At the TASK level, near-interfacial H_i defect in an a-ZrO₂/a-Al₂O₃ stack (depth of 3.3 Å in amorphous ZrO₂ from interface 1, 1 O neighbor(s) in charge state +1, 2 Zr neighbor(s) in charge state -1) (remark: one site in one model; shallow levels aren't counted) shows a stable charge with the Fermi level at the VBM of amorphous ZrO2 of 1 e and a stable charge with the Fermi level at the CBM of amorphous ZrO2 of -1 e.